First-principles data

| Crystal | System | Method | Remark | Infrared intensity (per cell, field normal to the surface) [km/mol] |
|---|---|---|---|---|
| (101)-oriented alpha-cristobalite SiO2 with 4.9 Q3 Si-OH surface sites per nm² | band of the O-H stretch of weakly hydrogen-bonded OH bonded to Si (the higher in wavenumber of 2 such; 2 modes per cell) at the reacting site before the step O-H* + SiH2I2 → O-SiH2I* + HI, A_cell = 1.6 nm² | rev-vdW-DF2 | not checked against measurements | 6.0 |